Task: estimate the DFT-r2SCAN result for ordered Mg0.125Zn0.875O (P3m1) (remark: signs depend on the cell's orientation).
Answer: purely electronic Pockels coefficient r33 3.75 pm/V, purely electronic Pockels coefficient r13 -1.42 pm/V, purely electronic Pockels coefficient r51 -1.40 pm/V and purely electronic Pockels coefficient r22 0.23 pm/V

Task: estimate the r2SCAN and r2SCAN+rVV10 result for chalcopyrite LiInSe2 (I-42d) (remark: signs depend on the cell's orientation).
Answer: purely electronic Pockels coefficient r63 -2.88 pm/V and purely electronic Pockels coefficient r41 -2.71 pm/V

Q: What does DFT-r2SCAN give for KHTeOF4 (P21) (remark: signs depend on the cell's orientation)?
A: The purely electronic Pockels coefficient r32 is 0.15 pm/V, the purely electronic Pockels coefficient r12 is -0.01 pm/V, the purely electronic Pockels coefficient r43 is 0.14 pm/V, the purely electronic Pockels coefficient r61 is -0.02 pm/V, the purely electronic Pockels coefficient r22 is -0.04 pm/V and the purely electronic Pockels coefficient r41 is -0.13 pm/V.

Q: What does r2SCAN and r2SCAN+rVV10 give for CdSnP2 chalcopyrite (remark: signs depend on the cell's orientation)?
A: The purely electronic Pockels coefficient r63 is -4.66 pm/V and the purely electronic Pockels coefficient r41 is -4.54 pm/V.

Task: estimate the r2SCAN and r2SCAN+rVV10 result for SnS (Cmc21) (remark: signs depend on the cell's orientation).
Answer: purely electronic Pockels coefficient r33 -2.29 pm/V, purely electronic Pockels coefficient r13 -2.16 pm/V, purely electronic Pockels coefficient r51 -1.97 pm/V, purely electronic Pockels coefficient r23 1.85 pm/V and purely electronic Pockels coefficient r42 1.69 pm/V

Q: What does r2SCAN and r2SCAN+rVV10 give for AuCN (P6mm) (remark: signs depend on the cell's orientation)?
A: The purely electronic Pockels coefficient r51 is -1.31 pm/V, the purely electronic Pockels coefficient r13 is -1.32 pm/V and the purely electronic Pockels coefficient r33 is 0.02 pm/V.

Task: estimate the DFT-r2SCAN result for Ag2B2Se3S (C2) (remark: signs depend on the cell's orientation).
Answer: purely electronic Pockels coefficient r63 -0.92 pm/V, purely electronic Pockels coefficient r32 -1.51 pm/V, purely electronic Pockels coefficient r43 -1.51 pm/V, purely electronic Pockels coefficient r61 0.81 pm/V, purely electronic Pockels coefficient r12 0.91 pm/V and purely electronic Pockels coefficient r52 -0.90 pm/V

Q: What does DFT-r2SCAN give for CaSc2TiO6 (R3) (remark: signs depend on the cell's orientation)?
A: The purely electronic Pockels coefficient r11 is -0.62 pm/V, the purely electronic Pockels coefficient r33 is 0.02 pm/V, the purely electronic Pockels coefficient r51 is -0.22 pm/V, the purely electronic Pockels coefficient r13 is -0.21 pm/V, the purely electronic Pockels coefficient r22 is 0.21 pm/V and the purely electronic Pockels coefficient r41 is 0.00 pm/V.

Task: estimate the r2SCAN and r2SCAN+rVV10 result for In2TeSe2 (I41md) (remark: signs depend on the cell's orientation).
Answer: purely electronic Pockels coefficient r33 -1.95 pm/V, purely electronic Pockels coefficient r51 0.44 pm/V and purely electronic Pockels coefficient r13 0.41 pm/V

Q: What does DFT-r2SCAN give for Bi10Mo3O24 (C2) (remark: signs depend on the cell's orientation)?
A: The purely electronic Pockels coefficient r22 is 0.00 pm/V, the purely electronic Pockels coefficient r43 is -0.30 pm/V, the purely electronic Pockels coefficient r12 is 0.01 pm/V, the purely electronic Pockels coefficient r63 is 0.07 pm/V, the purely electronic Pockels coefficient r61 is 0.01 pm/V and the purely electronic Pockels coefficient r52 is 0.07 pm/V.

Q: What does r2SCAN and r2SCAN+rVV10 give for CaAs2S4 (P1) (remark: signs depend on the cell's orientation)?
A: The purely electronic Pockels coefficient r11 is 8.30 pm/V, the purely electronic Pockels coefficient r33 is -3.17 pm/V, the purely electronic Pockels coefficient r13 is -1.28 pm/V, the purely electronic Pockels coefficient r31 is -1.05 pm/V, the purely electronic Pockels coefficient r23 is 1.03 pm/V and the purely electronic Pockels coefficient r22 is 2.59 pm/V.

Q: What does r2SCAN and r2SCAN+rVV10 give for CuAl5Te8 (C2) (remark: signs depend on the cell's orientation)?
A: The purely electronic Pockels coefficient r12 is 2.57 pm/V, the purely electronic Pockels coefficient r61 is 2.56 pm/V, the purely electronic Pockels coefficient r32 is -2.42 pm/V, the purely electronic Pockels coefficient r43 is -2.39 pm/V, the purely electronic Pockels coefficient r22 is 0.54 pm/V and the purely electronic Pockels coefficient r52 is -0.05 pm/V.